DFT results

1. Li3CrMo2O6 in C2/m: SOGGA11 (remark: not the ground state; doubtful) energy relative to the composition-weighted average of LiMoO2 and LiCrO2 in their R-3m forms 26.88 meV atom⁻¹